crystal & symmetry & system & theory & remark & result \\
\hline
(100) surface of silicon, initially bare with p(2×2) buckled dimers, after addition of 10.2 chlorine atoms per square nanometer & - & one impact of a neutral 15 eV Ar atom, normal-incidence trajectory, lateral offset 1.55 Å from Cl (0.7 Å below top) and 1.81 Å from Cl (1.9 Å below top), T = 0 K & RPBE on r²SCAN geometries & not checked against measurements; one trajectory, not a mean & energy of the relaxed post-impact slab and all outgoing species at rest, relative to the initial slab plus the isolated projectile 1.75 eV \\
wet-etch step cleaving the Si-H bond of SiH(CH3)2-H (cluster model of H-rich SiC or SiCO) with HF2⁻ in water & - & 3 extra explicit H2O, [etchant] = 1 M, direct route, no adduct & ωB97M-V/SMD//B3LYP-D4 & this method missed its lab check; the change with temperature is unreliable & Gibbs free energy of activation ΔG‡ at 80 °C for the greatest climb from the reactants or any previously reached minimum 89.3 kJ/mol; log10 k (Eyring, per bond, k in s⁻¹, 80 °C, 1 M etchant) -0.3 \\
non-crystalline In-Ga oxide of metal composition In:Ga = 1:1 & - & O atom (bonded to 1 In and 2 Ga; 3.27 Å from the defect) at an O vacancy with one H 2.1 Å away (charge -1; as H on metal; the missing O was bonded to 3 Ga; the metals nearest to the vacant site are Ga at 1.7 Å, In at 1.7 Å, Ga at 2.7 Å, Ga at 3.3 Å and Ga at 3.4 Å) & LAK on r²SCAN geometries & such values missed their lab check; a learned potential made the glass; metals trap two of the electrons, and in HSE06 such forms are almost never as stable as charge +1; includes a lasting rearrangement of the glass & C_Q(¹⁷O) 4.65 MHz \\
2H-MoTe2 (space group P63/mmc) with Nb replacing 4.17% of the Mo atoms (5.4×10²⁰ cm⁻³) & - & bulk layered host at its undoped r2SCAN+rVV10 lattice constants, regularly spaced neutral dopants, without spin-orbit effects & LAK on r²SCAN+rVV10 geometries & the same calculation in HSE06 missed its lab check & calculated ΔEg (undoped host, same hole density, jellium background) -0.001 eV \\
Al4Sb3As & P-43m & W on Al's site, an ordered alloy, in the growth that favours it most, with chemical potentials relative to the elements of 0 eV for W and -0.48 eV for Al & r²SCAN+rVV10 with HSE06 band edges & not checked against measurements & formation energy ΔEf with the Fermi level at the center of the bandgap 3.48 eV \\
β-Si3N4(0001) (6.0 NH2/nm², 6.0 NH/nm²) & - & Ta atom (in C12H29N3Ta; bonded to 3 N, and to N of the surface) of the adsorbed product of the step N-H* + Ta(NtBu)(NEt2)3 → N-Ta(NtBu)(NEt2)2* + HNEt2, adsorbate coverage of 0.67 per nm² & PBEsol ΔSCF on r²SCAN+rVV10 geometries & not checked against measurements; the product may have lower forms; less sure for a transition metal in a compound & core-level Ta 4f7/2 binding-energy shift (relative to Ta bonded to 4 N in gaseous Ta(NtBu)(NEt2)3) -0.60 eV \\
rearranged form of fluorinated α-Al2O3(1-102), with terminal F and bridging F, after adsorbing 6.6 HF per nm² & - & surface unit cell of 1.22 nm² & r²SCAN+rVV10 & a rebuilt layer, which a real surface needn't reach & avg. Bader partial charge prior to modification, surface F binding 1 added H -0.89 e; mean net atomic charge (Bader) after modification, surface F with 1 added H neighbors -0.83 e; mean d(F–Al) of intact back bonds, pre-modification, surface F receiving 1 added H 1.871 Å; mean d(F–Al) of intact back bonds, post-modification, surface F with 1 added H 1.761 Å \\
gaseous TeMeCl & - & name: chloro(methyl)tellurium & binary-encounter-Bethe (BEB) theory on G0W0 levels//ωB97X-D3(BJ) & not checked against measurements & total electron-impact ionization cross section Q_ion(70 eV) 12.2 Å²; total electron-impact ionization cross section Q_ion(100 eV) 11.4 Å²; total electron-impact ionization cross section Q_ion(200 eV) 8.49 Å²; total electron-impact ionization cross section Q_ion(500 eV) 4.74 Å²; total electron-impact ionization cross section Q_ion(1000 eV) 2.81 Å² \\
hydroxylated α-cristobalite SiO2(101) (single silanols, 4.9 OH/nm²) & - & band of the Hf-O stretch of OH bonded to Hf (mixed with the bend of OH bonded to Hf; the lower in wavenumber of 2 such; 2 modes per cell) at the reacting site before the step Hf-O-H* + ZrCl4 → Hf-O-ZrCl3* + HCl (earlier: HfCl4 binds at O-H and loses Cl as HCl, then H2O replaces the grafted group's Cl with OH, releasing HCl (three times)), 1.6 nm² supercell & PBEsol & such values missed their lab check in r2SCAN+rVV10 & harmonic freq. (intensity-weighted avg.) 531 cm^-1 \\
amorphous In-Ga oxide (In:Ga = 1:2) & - & Ga atom (with a share of the trapped electrons; neighbours O at 1.85, 1.86 and 2.00 Å; nearest metal In at 2.79 Å; 1.47 Å from the defect) at an O vacancy (charge 0; the missing O was bonded to 2 In and 1 Ga; nearest metals Ga at 1.5 Å, In at 1.8 Å, In at 2.3 Å, Ga at 3.4 Å and Ga at 3.4 Å) & r²SCAN ΔSCF & not checked against measurements; a learned potential made the glass & Ga 2p core-level binding energy shift relative to the Ga average in the defect-free film -0.43 eV \\
the reaction BH2N(C(CH3)(NCH(CH3)2))(CH(CH3)2)* → BHN(C(CH3)(NCH(CH3)2))(CH(CH3)2)* + H* on Cu(111) & - & - & harmonic transition-state theory on r²SCAN+rVV10//rev-vdW-DF2 & the same calculation in rev-vdW-DF2 missed its lab check on barriers; a lower, chelated state may have been missed & log10 of the forward rate constant in s⁻¹ at 200 °C 7.7; log10 of the forward rate constant in s⁻¹ at 300 °C 8.7; log10 of the forward rate constant in s⁻¹ at 400 °C 9.4 \\
bimolecular gas-phase insertion step GeH2 + SiF4 → GeH2FSiF3 & - & - & ωB97M-V//ωB97X-D3(BJ) & - & enthalpy of reaction at 298 K -56.4 kJ/mol; ΔG of reaction at 100 °C and 1 bar -8.5 kJ/mol; ΔG of reaction at 200 °C and 1 bar 4.9 kJ/mol; ΔG of reaction at 300 °C and 1 bar 18.2 kJ/mol; ΔG of reaction at 400 °C and 1 bar 31.4 kJ/mol \\